Simulation summary

Compound  Space group  Case  Method  Remark  Result
scheelite strontium tungstate  I41/a, #88  vacancy on the tungsten sublattice (V_W)  r²SCAN with HSE06 band edges  -  unpaired-spin count for q = +2 2; unpaired-spin count for q = +1 1; unpaired-spin count for q = 0 0.00; unpaired-spin count for q = -1 1; unpaired-spin count for q = -3 1; unpaired-spin count for q = -4 0.00
NZP-type SrZr4(PO4)6  -  strontium self-interstitial (Sr_i)  r²SCAN with HSE06 band edges  further charges may be stable  unpaired-spin count for q = +2 0.00; unpaired-spin count for q = +1 1
melilite-type strontium zinc silicate  -  vacancy on the oxygen sublattice (V_O), on the 4e position, fractional coordinates 0.36, 0.86, 0.74  r²SCAN with HSE06 band edges  further charges may be stable  unpaired-spin count for q = +2 0.00; unpaired-spin count for q = +1 1; unpaired-spin count for q = 0 0.00
Ba4In2Te2Se5  P4/mbm, #127  selenium-on-tellurium antisite (Se_Te)  r²SCAN+rVV10 with HSE06 band edges  further charges may be stable  unpaired-spin count for q = +1 1; unpaired-spin count for q = 0 0.00
ScTiSbO6  P-31c, #163  silicon atom occupying an antimony lattice site (Si_Sb)  r²SCAN with HSE06 band edges  -  unpaired-spin count for q = +2 1; unpaired-spin count for q = +1 0.00; unpaired-spin count for q = 0 1; unpaired-spin count for q = -1 0.00
chalcopyrite copper aluminum disulfide  I-42d, #122  vacancy on the sulfur sublattice (V_S)  r²SCAN with HSE06 band edges  -  unpaired-spin count for q = +2 0.00; unpaired-spin count for q = 0 0.00; unpaired-spin count for q = -1 1
Ba2HfTiO6  P4mm  O vacancy, site 1b at 0.5 0.5 0.96  r²SCAN with HSE06 band edges  further charges may be stable  unpaired-spin count for q = +2 0.00; unpaired-spin count for q = +1 1
4H-silicon carbide  P63mc, #186  chromium atom occupying a carbon lattice site (Cr_C), 2a position with (x, y, z) = (0, 0, 0.19)  r²SCAN with HSE06 band edges  further charges may be stable  unpaired-spin count for q = +3 1; unpaired-spin count for q = +2 2; unpaired-spin count for q = +1 3; unpaired-spin count for q = 0 2; unpaired-spin count for q = -1 1